First-principles data

When an O atom (neighbours Ga at 1.97 Å (which has 5 O), Zn at 2.11 Å (5 O), In at 2.16 Å (5 O), In at 2.33 Å (4 O); 3.54 Å from the defect) at an O vacancy (charge 0; the missing O was bonded to 2 In, 1 Ga and 1 Zn; nearest metals In at 1.9 Å, Zn at 2.0 Å, Ga at 2.0 Å, In at 2.1 Å and Zn at 3.3 Å) in glassy InGaZnO₄ (spectral broadening 1 eV, measured ZnO peak used as the energy calibration standard) is calculated with LAK with a full core hole on r2SCAN geometries (remark: not checked against measurements; a learned potential made the glass), the cross section at the 1st of 3 maxima in the O K-edge NEXAFS spectrum is 1.24 Mb, the O K-edge absorption cross section at the 2nd of 3 peaks is 0.47 Mb and the O K-edge absorption cross section at the 3rd of 3 peaks is 0.43 Mb.